Calculated properties

a Cs$_2$CuMnCl$_6$(100) slab [I4/mmm, No. 139] (3.6 Å film) was studied in r2SCAN, where its valence band maximum below the vacuum level equals 5.99 eV.

NbAl$_2$W$_{12}$ [I4/m, No. 87] was studied in SevenNet-l3i5 (machine-learned potential), where its incompressibility equals 274 GPa.

a BaLaFeO$_4$(100) slab [I4mm, No. 107] (5.6 Å film) was studied in HSE06, where its electron affinity (EA) equals 2.23 eV.

The Se$_{\mathrm{Te}}$ defect in CsTe [Pbam, No. 55] (1 in 16) was studied in r2SCAN, where its ΔE$_{sub}$ equals -0.07 eV.